Calculated properties

Crystal & Symmetry & Case & Theory & Remark & Result \\
\hline
Co3Cu & P-6m2 & strained +1.12% in shear between [1-100] and [0001] & DFT-PBE & - & mean nearest-neighbour distance 2.463 angstrom; smallest first-neighbour distance of copper 2.499 angstrom; maximum first-shell Cu–neighbour separation r_max 2.590 angstrom \\
Al6Zn3Nb4Si3 & Pmm2 & at the lattice parameters of Nb4Zn3Ga6Si3 & DFT-PBEsol & - & mean nearest-neighbour distance 2.605 angstrom; Al-site bond length averaged over the 12 nearest neighbours 2.784 angstrom \\
MnIrSi & Pnma & on the lattice of MnCoSi & DFT-PBEsol & - & mean nearest-neighbour distance 2.262 angstrom; Ir-site bond length averaged over the 4 nearest neighbours 2.281 angstrom \\
Mg3B5C & Amm2 & +2.4% biaxial (010) strain at constant perpendicular cell length & DFT-PBE & - & mean nearest-neighbour distance 1.986 angstrom; smallest first-neighbour distance of boron 1.687 angstrom; maximum first-shell B–neighbour separation r_max 1.822 angstrom \\
Zn6MgO7 & Imm2 & +3% biaxial (001) strain at constant perpendicular cell length & DFT-PBE & - & mean nearest-neighbour distance 2.038 angstrom; smallest first-neighbour distance of magnesium 2.023 angstrom; maximum first-shell Mg–neighbour separation r_max 2.033 angstrom \\
tetragonal STO & I4/mcm & -3% biaxial (001) strain at constant perpendicular cell length & DFT-PBE & - & mean nearest-neighbour distance 2.065 angstrom; smallest first-neighbour distance of strontium 2.568 angstrom; maximum first-shell Sr–neighbour separation r_max 2.940 angstrom \\
PbO & P4/nmm & on the lattice of SnO & PBE+D3(BJ) & - & mean nearest-neighbour distance 2.284 angstrom; Pb-site bond length averaged over the 4 nearest neighbours 2.284 angstrom \\
PbGePBr & Pmn21 & +2% biaxial strain in the (010) plane, other dimensions held & rev-vdW-DF2 & - & mean nearest-neighbour distance 2.658 angstrom; smallest first-neighbour distance of phosphorus 2.399 angstrom; maximum first-shell P–neighbour separation r_max 2.479 angstrom \\
tetragonal dimanganese antimonide & P4/nmm & [001] axis strained by +3%, remaining dimensions unchanged & DFT-PBE & - & mean nearest-neighbour distance 2.698 angstrom; smallest first-neighbour distance of antimony 2.765 angstrom; maximum first-shell Sb–neighbour separation r_max 2.849 angstrom \\
NiFeO2 & P3m1 & -3.6% biaxial (0001) strain at constant perpendicular cell length & DFT-PBE & - & mean nearest-neighbour distance 2.071 angstrom; smallest first-neighbour distance of iron 2.080 angstrom; maximum first-shell Fe–neighbour separation r_max 2.095 angstrom \\
MgGeSn2N4 & C2 & +1.5% shear strain between [001] and [010] & DFT-PBE & - & mean nearest-neighbour distance 2.044 angstrom; smallest first-neighbour distance of germanium 1.906 angstrom; maximum first-shell Ge–neighbour separation r_max 2.186 angstrom \\
Ti2ZrN3 & Immm & +1% biaxial (010) strain at constant perpendicular cell length & DFT-PBE & - & mean nearest-neighbour distance 2.152 angstrom; smallest first-neighbour distance of zirconium 2.195 angstrom; maximum first-shell Zr–neighbour separation r_max 2.260 angstrom \\
NbHfN2 & P-6m2 & [11-20] axis strained by +2%, remaining dimensions unchanged & DFT-PBEsol & - & mean nearest-neighbour distance 2.213 angstrom; smallest first-neighbour distance of niobium 2.201 angstrom; maximum first-shell Nb–neighbour separation r_max 2.220 angstrom \\
FeAlNi2 & P4/mmm & [001] axis strained by +3%, remaining dimensions unchanged & DFT-PBE & - & mean nearest-neighbour distance 2.529 angstrom; smallest first-neighbour distance of iron 2.560 angstrom; maximum first-shell Fe–neighbour separation r_max 2.676 angstrom \\
Nb2WMoS6Se2 & - & sheet, +0.75% biaxial strain in its plane & DFT-PBEsol & - & mean nearest-neighbour distance 2.434 angstrom; vertical height h between the lowest and highest atoms 3.251 angstrom; smallest first-neighbour distance of sulfur 2.402 angstrom; maximum first-shell S–neighbour separation r_max 2.461 angstrom \\
ZnMgSe2 & R3m & [11-20] axis strained by +1.5%, remaining dimensions unchanged & DFT-PBEsol & - & mean nearest-neighbour distance 2.480 angstrom; smallest first-neighbour distance of selenium 2.446 angstrom; maximum first-shell Se–neighbour separation r_max 2.588 angstrom \\
Mo2WTa & P2/m & +2% biaxial (001) strain at constant perpendicular cell length & DFT-PBE & - & mean nearest-neighbour distance 2.782 angstrom; smallest first-neighbour distance of tungsten 2.785 angstrom; maximum first-shell W–neighbour separation r_max 2.842 angstrom \\
As4S3Se3 & - & ultrathin sheet, -1% equibiaxial in-plane strain & DFT-PBE & - & mean nearest-neighbour distance 2.417 angstrom; vertical height h between the lowest and highest atoms 5.854 angstrom; smallest first-neighbour distance of sulfur 2.273 angstrom; maximum first-shell S–neighbour separation r_max 2.545 angstrom \\
Ag2Au & I4/mmm & at the lattice parameters of AuCu2 & DFT-PBEsol & - & mean nearest-neighbour distance 2.576 angstrom; Ag-site bond length averaged over the 14 nearest neighbours 2.755 angstrom \\
AlGaO3 & Cm & strained +2.4% in shear between [001] and [010] & DFT-PBE & - & mean nearest-neighbour distance 1.841 angstrom; smallest first-neighbour distance of aluminum 1.790 angstrom; maximum first-shell Al–neighbour separation r_max 2.103 angstrom \\
Ti2Se3S3 & - & ultrathin sheet & DFT-PBE & - & mean nearest-neighbour distance 2.370 angstrom; vertical height h between the lowest and highest atoms 5.948 angstrom; a-axis lattice constant 3.498 angstrom; length of lattice vector b 5.208 angstrom; Ti-site bond length averaged over the 8 nearest neighbours 2.613 angstrom \\
Cu3Pt & C2/m & strained +2.25% in shear between [100] and [010] & DFT-PBEsol & - & mean nearest-neighbour distance 2.527 angstrom; smallest first-neighbour distance of platinum 2.571 angstrom; maximum first-shell Pt–neighbour separation r_max 2.719 angstrom \\
Ti2N2O & Cmc21 & [100] axis strained by +1.5%, remaining dimensions unchanged & DFT-PBEsol & - & mean nearest-neighbour distance 1.851 angstrom; smallest first-neighbour distance of oxygen 1.821 angstrom; maximum first-shell O–neighbour separation r_max 1.821 angstrom \\
zirconium dioxide & P42/nmc & - & DFT (LDA) & doubtful & mean nearest-neighbour distance 2.069 angstrom \\